Calculated properties

1. Ni2Si (Pnma, No. 62), unsupported (100) film with a thickness of 0.74 nm, made, 18 atomic layers, both faces Ni-terminated and cut 0.63 Å above the next Ni layer, 300 K, current along [001]: DFT-r2SCAN (remark: not checked against measurements) conductance per unit width in the ballistic limit 5.20 G₀/nm, ballistic conductance per unit cross-sectional area 0.545 ×10¹⁵ S/m², ballistic conductance per unit area relative to bulk 0.902, σ/σ_bulk in the constant relaxation time approximation with τ = τ_bulk 0.596
2. Al3Ti (I4/mmm, No. 139), unsupported (112) film with a thickness of 2.97 nm, made, D022 structure, 13 atomic layers, 300 K, current along [1-10]: RPBE on rescaled r2SCAN geometries (remark: not checked against measurements; functionals differ widely on its moments) ballistic conductance per unit width at E − EF = -0.2 eV 13.9 G₀/nm, ballistic conductance per unit width at E − EF = -0.1 eV 12.4 G₀/nm, ballistic conductance per unit width at E − EF = +0.1 eV 11.1 G₀/nm, ballistic conductance per unit width at E − EF = +0.2 eV 11.2 G₀/nm
3. IrSi (Pnma, No. 62), unsupported (101) film with a thickness of 1.66 nm, made, 24 atomic layers, both faces Ir-terminated and cut 0.21 Å above the next Si layer, 300 K, current along [10-1]: PBEsol on rescaled r2SCAN geometries (remark: not checked against measurements; functionals differ widely on its moments) ballistic conductance per unit width at E − EF = -0.2 eV 7.11 G₀/nm, ballistic conductance per unit width at E − EF = -0.1 eV 6.08 G₀/nm, ballistic conductance per unit width at E − EF = +0.1 eV 4.60 G₀/nm, ballistic conductance per unit width at E − EF = +0.2 eV 4.52 G₀/nm
4. Al3Sc (Pm-3m, No. 221), unsupported (110) film with a thickness of 1.3 nm, made, 9 atomic layers, both faces Al-terminated, with 4.2 F atoms/nm² adsorbed in an ordered layer on the top face, 300 K, current along [001]: DFT-r2SCAN (remark: not checked against measurements) conductance per unit width in the ballistic limit 9.44 G₀/nm, ballistic conductance per unit cross-sectional area 0.563 ×10¹⁵ S/m², ballistic conductance per unit area relative to bulk 0.969, σ/σ_bulk in the constant relaxation time approximation with τ = τ_bulk 0.674, G_bal/G_bal,clean along the same crystal direction 0.912
5. Al3Ir (P63/mmc, No. 194), unsupported (11-20) film with a thickness of 1.49 nm, made, 7 atomic layers, 300 K, current along [1-100]: DFT-r2SCAN (remark: not checked against measurements) conductance per unit width in the ballistic limit 6.68 G₀/nm, ballistic conductance per unit cross-sectional area 0.346 ×10¹⁵ S/m², ballistic conductance per unit area relative to bulk 1.48, σ/σ_bulk in the constant relaxation time approximation with τ = τ_bulk 1.62
6. TiN (Fm-3m), free-standing 1.06 nm thick (100) film, 5 atomic layers, with 5.6 N atoms/nm² adsorbed in an ordered layer on the top face, 300 K, current along [011]: RPBE on rescaled r2SCAN geometries (remark: not checked against measurements) ballistic conductance per unit width at E − EF = -0.2 eV 13.1 G₀/nm, ballistic conductance per unit width at E − EF = -0.1 eV 14.0 G₀/nm, ballistic conductance per unit width at E − EF = +0.1 eV 14.9 G₀/nm, ballistic conductance per unit width at E − EF = +0.2 eV 15.1 G₀/nm
7. NTa2 (P-3m1, No. 164), unsupported (10-10) film with a thickness of 0.71 nm, made, 8 atomic layers, both faces Ta-terminated and cut 0.89 Å above the next Ta layer, 300 K, current along [1-210]: PBEsol + non-self-consistent spin-orbit coupling on rescaled r2SCAN geometries (remark: not checked against measurements; functionals differ widely on its moments) ballistic conductance per unit width at E − EF = -0.2 eV 7.74 G₀/nm, ballistic conductance per unit width at E − EF = -0.1 eV 8.38 G₀/nm, ballistic conductance per unit width at E − EF = +0.1 eV 6.13 G₀/nm, ballistic conductance per unit width at E − EF = +0.2 eV 6.67 G₀/nm
8. CoSi (P213, No. 198), unsupported (110) film with a thickness of 0.62 nm, made, 12 atomic layers, both faces Si-terminated and cut 0.58 Å above the next Co/Si layer, with 3.7 O atoms/nm² adsorbed in an ordered layer on the top face, 300 K, current along [1-10]: DFT-r2SCAN (remark: not checked against measurements; magnetic here, unlike the bulk, perhaps spuriously; functionals differ widely on its moments) conductance per unit width in the ballistic limit 1.00 G₀/nm, ballistic conductance per unit cross-sectional area 0.125 ×10¹⁵ S/m², ballistic conductance per unit area relative to bulk 1.90, σ/σ_bulk in the constant relaxation time approximation with τ = τ_bulk 3.26, percentage of ballistic conductance carried by majority-spin electrons 100 %, G_bal/G_bal,clean along the same crystal direction 0.774
9. Pt2Si (I4/mmm, No. 139), unsupported (101) film with a thickness of 1.32 nm, made, 12 atomic layers, both faces Pt-terminated and cut 0.82 Å above the next Si layer, 300 K, current along [1-1-1]: DFT-r2SCAN (remark: not checked against measurements) conductance per unit width in the ballistic limit 7.37 G₀/nm, ballistic conductance per unit cross-sectional area 0.434 ×10¹⁵ S/m², ballistic conductance per unit area relative to bulk 0.540, σ/σ_bulk in the constant relaxation time approximation with τ = τ_bulk 0.386
10. Cu (Fm-3m, No. 225), unsupported (110) film with a thickness of 1.14 nm, made, 9 atomic layers, with 5.5 O atoms/nm² adsorbed in an ordered layer on the top face, 300 K, current along [1-10]: PBEsol on rescaled r2SCAN geometries (remark: not checked against measurements) conductance per unit width in the ballistic limit 9.78 G₀/nm, ballistic conductance per unit cross-sectional area 0.668 ×10¹⁵ S/m², ballistic conductance per unit area relative to bulk 0.564, σ/σ_bulk in the constant relaxation time approximation with τ = τ_bulk 0.388, G_bal/G_bal,clean along the same crystal direction 0.565
11. Si2Ti (Cmcm, No. 63), unsupported (010) film with a thickness of 4.28 nm, made, 31 atomic layers, both faces Si-terminated and cut 1.99 Å above the next Ti layer, 300 K, current along [100]: PBEsol on rescaled r2SCAN geometries (remark: not checked against measurements) conductance per unit width in the ballistic limit 21.1 G₀/nm, ballistic conductance per unit cross-sectional area 0.384 ×10¹⁵ S/m², ballistic conductance per unit area relative to bulk 1.02, σ/σ_bulk in the constant relaxation time approximation with τ = τ_bulk 0.931
12. MoSi2 (I4/mmm), free-standing 2.94 nm thick (110) film, 13 atomic layers, with 5.6 N atoms/nm² adsorbed in an ordered layer on the top face, 300 K, current along [1-10]: PBEsol on rescaled r2SCAN geometries (remark: not checked against measurements) ballistic conductance per unit width at E − EF = -0.2 eV 5.86 G₀/nm, ballistic conductance per unit width at E − EF = -0.1 eV 4.96 G₀/nm, ballistic conductance per unit width at E − EF = +0.1 eV 8.17 G₀/nm, ballistic conductance per unit width at E − EF = +0.2 eV 8.45 G₀/nm
13. Mo3Si (Pm-3n, No. 223), unsupported (111) film with a thickness of 0.74 nm, made, 11 atomic layers, both faces Si-terminated, 300 K, current along [10-1]: DFT-r2SCAN (remark: not checked against measurements) conductance per unit width in the ballistic limit 3.22 G₀/nm, ballistic conductance per unit cross-sectional area 0.337 ×10¹⁵ S/m², ballistic conductance per unit area relative to bulk 0.431, σ/σ_bulk in the constant relaxation time approximation with τ = τ_bulk 0.116
14. NbP (I41md, No. 109), unsupported (112) film with a thickness of 0.66 nm, made, 6 atomic layers, unlike faces with the top one Nb-terminated, with 3.4 Cl atoms/nm² adsorbed in an ordered layer on the top face, 300 K, current along [11-1]: PBEsol + non-self-consistent spin-orbit coupling on rescaled r2SCAN geometries (remark: not checked against measurements; functionals differ widely on its moments) ballistic conductance per unit width at E − EF = -0.2 eV 1.83 G₀/nm, ballistic conductance per unit width at E − EF = -0.1 eV 1.91 G₀/nm, ballistic conductance per unit width at E − EF = +0.1 eV 2.61 G₀/nm, ballistic conductance per unit width at E − EF = +0.2 eV 1.87 G₀/nm
15. SiTa2 (I4/mcm, No. 140), unsupported (101) film with a thickness of 1.17 nm, made, 18 atomic layers, both faces Ta-terminated and cut 0.34 Å above the next Si layer, 300 K, current along [010]: PBEsol + non-self-consistent spin-orbit coupling on rescaled r2SCAN geometries (remark: not checked against measurements) ballistic conductance per unit width at E − EF = -0.2 eV 3.87 G₀/nm, ballistic conductance per unit width at E − EF = -0.1 eV 3.45 G₀/nm, ballistic conductance per unit width at E − EF = +0.1 eV 3.57 G₀/nm, ballistic conductance per unit width at E − EF = +0.2 eV 3.82 G₀/nm
16. TaSi2 (P6222), free-standing 0.43 nm thick (10-11) film, 11 atomic layers, both faces Si-terminated and cut 0.67 Å above the next Si layer, 300 K, current along [1-210]: RPBE on rescaled r2SCAN geometries (remark: not checked against measurements; functionals differ widely on its moments) conductance per unit width in the ballistic limit 1.70 G₀/nm, ballistic conductance per unit cross-sectional area 0.305 ×10¹⁵ S/m², ballistic conductance per unit area relative to bulk 0.825, σ/σ_bulk in the constant relaxation time approximation with τ = τ_bulk 0.476, percentage of ballistic conductance carried by majority-spin electrons 50 %